Calculated properties

crystal  symmetry  theory  density of states within about 0.2 eV of the Fermi level [states/eV per atom]
trigonal HfTi2CN2  #164  r2SCAN  0.318
tetragonal BaPd2PAs  #99  PBEsol  0.358